Q: What does SevenNet-l3i5 (machine-learned potential) give for TiCoGe2Si2 in R3m (remark: without LO-TO splitting)?
A: The highest zone-center phonon frequency is 365 cm-1.

Task: estimate the HISS result for tetragonal Rh3Sn in I4/mmm ((100) biaxial strain, ε = -3%) (remark: without LO-TO splitting).
Answer: highest zone-center phonon frequency 268 cm-1

Q: What does r2SCAN meta-GGA give for trigonal Sc2AlF9 in P-3m1 ((0001) biaxial strain, ε = -2.4%) (remark: without LO-TO splitting)?
A: The highest zone-center phonon frequency is 724 cm-1.

Task: estimate the N12 result for HfVPd2Si4 in P4/mmm (remark: without LO-TO splitting).
Answer: highest zone-center phonon frequency 342 cm-1

Q: What does DFT (PBEsol) give for AgCuTlInSe4 in I-4 (remark: without LO-TO splitting)?
A: The highest zone-center phonon frequency is 209 cm-1.

Task: estimate the WC result for tetragonal MgYPtGe2 in I-4m2 (remark: without LO-TO splitting).
Answer: highest zone-center phonon frequency 313 cm-1

Q: What does r2SCAN meta-GGA give for orthorhombic ordered NaIn0.5Ga0.5H2 in Amm2 ([001] axis strained uniaxially by +1.6%) (remark: without LO-TO splitting)?
A: The highest zone-center phonon frequency is 1665 cm-1.

Task: estimate the r2SCAN meta-GGA result for orthorhombic FrPtH2 in Cmcm (remark: doubtful: the cell may not be fully relaxed; without LO-TO splitting).
Answer: highest zone-center phonon frequency 1648 cm-1

Task: estimate the rVV10 result for trigonal Sn2SiS2Se4 in P3m1 (remark: without LO-TO splitting).
Answer: highest zone-center phonon frequency 415 cm-1

Q: What does DFT (PBEsol) give for tetragonal LuInOSe2 in P4/nmm (same cell size and shape as LaInOSe2) (remark: without LO-TO splitting)?
A: The highest zone-center phonon frequency is 428 cm-1.

Task: estimate the r2SCAN meta-GGA result for rhombohedral SrIrGe2 in R-3m ((0001) biaxial strain, ε = +1.5%) (remark: without LO-TO splitting).
Answer: highest zone-center phonon frequency 187 cm-1

Task: estimate the rVV10 result for trigonal Sn3STe5 in P3m1 (remark: without LO-TO splitting).
Answer: highest zone-center phonon frequency 161 cm-1

Task: estimate the r2SCAN meta-GGA result for triclinic LaO2 in P-1 (remark: without LO-TO splitting).
Answer: highest zone-center phonon frequency 1002 cm-1

Q: What does DFT (PBEsol) give for orthorhombic Sr2Nb2S7 in Cmc21 (remark: without LO-TO splitting)?
A: The highest zone-center phonon frequency is 444 cm-1.

Task: estimate the DFT-LDA result for rhombohedral BaBi2ZrO6 in R-3 (remark: without LO-TO splitting).
Answer: highest zone-center phonon frequency 649 cm-1

Task: estimate the MACE-MPA-0 (machine-learned potential) result for monoclinic CuInSn in P21/m (remark: without LO-TO splitting).
Answer: highest zone-center phonon frequency 172 cm-1

Q: What does SevenNet-0+D3(BJ) (machine-learned potential) give for rhombohedral CS14 in R-3m (at 3 gigapascals) (remark: without LO-TO splitting)?
A: The highest zone-center phonon frequency is 1354 cm-1.

Task: estimate the PET-OMat-S (machine-learned potential) result for cubic V2Pd in Fd-3m (remark: without LO-TO splitting).
Answer: highest zone-center phonon frequency 348 cm-1

Task: estimate the DFT (PBEsol) result for trigonal HfTiO in P3m1 (same cell size and shape as HfZrO) (remark: without LO-TO splitting).
Answer: highest zone-center phonon frequency 350 cm-1

Task: estimate the r2SCAN meta-GGA result for B19 TiPt (sheared by +3.38% between the [100] and [010] axes) (remark: without LO-TO splitting).
Answer: highest zone-center phonon frequency 258 cm-1

Task: estimate the HSE06 hybrid DFT result for orthorhombic VPd2 in Immm (remark: without LO-TO splitting).
Answer: highest zone-center phonon frequency 232 cm-1

Q: What does rev-vdW-DF2 give for trigonal HfSnSe2Te2 in P-3m1 ([0001] axis strained uniaxially by -3.6%) (remark: without LO-TO splitting)?
A: The highest zone-center phonon frequency is 230 cm-1.

Task: estimate the DFT (PBEsol) result for trigonal Cs2PdF6 in P-3m1 (remark: without LO-TO splitting).
Answer: highest zone-center phonon frequency 570 cm-1

Task: estimate the EAM (force field) result for rhombohedral CoAuAg2 in R3m (remark: without LO-TO splitting).
Answer: highest zone-center phonon frequency 223 cm-1